Br4Cl2Na2Te in I4/m, no. 87 / DFT-PBEsol / formation energy from the elements -1.05 eV per atom
AgAlScZn in F-43m, no. 216 / DFT (LDA) / formation energy from the elements -0.41 eV per atom